K₅AgCl₆ (C2/m); r²SCAN+rVV10; conduction-band density-of-states effective mass 0.49 m_0; Nc at 300 K 8.6e+18 cm⁻³; gap to the next-higher conduction band 2.51 eV; hole effective mass 17 m_0; DOS effective mass m*_DOS (holes) 16 m_0; effective DOS Nv (T = 300 K) 1.6e+21 cm⁻³
C₆H₆AgNO₃S (P2₁/c); r²SCAN+rVV10 shifted to the HSE06 gap; refractive index n (λ → ∞) 1.81; electronic part of the relative permittivity (εel) 3.27; optical constant n at 589 nm 1.85; optical birefringence (λ → ∞) 0.270; birefringence Δn at 589 nm 0.318; Abbe value 24